Simulation summary

- In3Al3As4Sb2 (Cm), neutral As vacancy (site 4 of 4), 36-atom cell: HSE06 calculated largest spacing between adjacent energy levels near the Fermi level 0.327 eV, calculated occupied-unoccupied gap 0.000 eV
- cubic Pt₇Cu (Fm-3m): WC electronic density of states near the Fermi level (within about 0.4 eV) 1.185 states/eV per atom
- monoclinic Ti₃V₂N₄ (C2/m): PBEsol bulk modulus B_0 255 GPa
- cubic RuCoCuAl (F-43m), ruthenium-site silver (Ag_Ru), site fraction 1/8: OFR2 (remark: doubtful: it includes the strain energy of another functional's geometry) energy of substitution 0.21 eV
- trigonal HfZr₂S₆ (P-31m): HSE06+D3(BJ) calculated band gap 1.72 eV
- orthorhombic Mn₂PtNi₅ (Pbam), neutral platinum-on-manganese antisite (Pt_Mn), supercell size: 32 atoms: r2SCAN electronic density of states near the Fermi level (within about 0.4 eV) 0.647 states/eV per atom, spin polarization near E_F -40.28 %, total spin magnetic moment of the cell 42.1 μB, largest single-site spin moment (m_max) 3.775 μB
- CdSnP₂ chalcopyrite, cadmium-site rhodium (Rh_Cd), site fraction 1/8: r2SCAN+D3(BJ)-ATM energy of substitution 0.53 eV
- rhombohedral La₂NiCuO₆ (R-3), (11-20)-oriented surface, film thickness 10.9 Å: HSE06 workfunction 5.79 eV